Computed values

We ran PW91 on Ga4PAs3 (Cm) and found that its cell volume per atom is 23.3 Å^3/atom.
When LiAg₂Al (Fm-3m, no. 225) is calculated with PBE+D3(BJ), the electronic density of states near the Fermi level (within about 0.2 eV) is 0.264 states/eV per atom and the mean magnitude of the group velocity on the Fermi surface is 12.45 10⁵ m/s.
We ran PET-OMat-S (machine-learned potential) on CoNiCu₂ (P3m1, no. 156) (-1.6% isotropic strain within the (0001) plane) and found that its elastic strain energy is 6.756 meV/atom and its average in-plane normal stress (+ tensile, − compressive) is -6.266 GPa.
Experiment gives InSe (phase not stated) a formation enthalpy of -28 kcal/mol (298 K). When InSe (indium monoselenide) (P6₃/mmc, no. 194) is calculated with PET-MAD-S 1.6 (machine-learned potential) (remark: doubtful: it includes the strain energy of another functional's geometry), the formation energy is -0.48 eV per atom.